DFT results

compound, symmetry, case, functional, remark, ¹¹¹Cd isotropic hyperfine coupling constant [MHz], b(¹¹¹Cd) [A∥ = a + 2b] [MHz]
diamond cubic Si, Fd-3m, "Cd on Si's site, charge +1, spin 3/2, about Td symmetry, nucleus: Cd with 4 Si at 2.58 Å, part of the defect and with the most spin", DD-PBE0 on HSE06 geometries, the isotropic part lacks core polarization, 126, 0.00